DFT results

HSE06-D3(BJ)//r2SCAN+rVV10 gives TiCl4 adsorbed on a full inhibitor layer of acetylacetone (enol) (bound by Hacac + NH2* → C5H7O2* + NH3; 3.4 per nm²), less one molecule per cell, on amorphous Si$_{3}$N$_{4}$, surface groups: 4.3 NH$_{2}$/nm² + 4.3 NH/nm² (1.16 nm² cell) (remark: not checked against measurements; one patch of a glass that a learned potential made; the slab has a lower form) an E$_{ads}$ of the molecule (negative = bound) of -1.09 eV.